1. Cd₂PbGeP₄ (I-4): PET-MAD-S 1.6+D3(BJ) (machine-learned potential) shear modulus (Hill average) 28.63 GPa, Young's modulus (Hill average) 75.09 GPa, highest zone-centre vibration of the computed cell 355.5 cm⁻¹, energy of mixing from CdGeP2 and CdPbP2 in the I-42d structure 4.743 meV/atom, Poisson's ratio (Hill average) 0.311, longitudinal speed of sound in a polycrystal 4.409 km/s